Calculated properties

Task: estimate the r²SCAN result for Y2Ga2Al in No. 71.
Answer: L* (CIELAB colour) 75, redness (a*) 1, CIELAB b* 2 and C* (CIELAB color) 2

Q: What does r2SCAN+rVV10 give for Sr2Au3ZnSb4 in P-4m2?
A: The L* (CIELAB colour) is 76, the redness (a*) is -2, the CIELAB b* is 1 and the C* (CIELAB color) is 2.

Task: estimate the r²SCAN result for La2Pt3AuZn4 in No. 115.
Answer: L* (CIELAB colour) 77, redness (a*) 6, CIELAB b* 4 and C* (CIELAB color) 7

Q: What does r²SCAN give for Sc6Sb3As2Se in C2/m?
A: The L* (CIELAB colour) is 69, the redness (a*) is 1, the CIELAB b* is -4 and the C* (CIELAB color) is 4.

Q: What does r²SCAN give for Sr2Ni3PdSb4 in P-4m2?
A: The L* (CIELAB colour) is 69, the redness (a*) is 8, the CIELAB b* is 9 and the C* (CIELAB color) is 12.

Q: What does r2SCAN+rVV10 give for ZnAu2SiTe4 in I-42m?
A: The L* (CIELAB colour) is 66, the redness (a*) is -2, the CIELAB b* is -4 and the C* (CIELAB color) is 4.

Task: estimate the r²SCAN result for AgAu4Sb in No. 65.
Answer: L* (CIELAB colour) 86, redness (a*) -2, CIELAB b* 4 and C* (CIELAB color) 5

Q: What does r²SCAN give for Ca6AgIn in No. 139?
A: The L* (CIELAB colour) is 86, the redness (a*) is -2, the CIELAB b* is 23 and the C* (CIELAB color) is 23.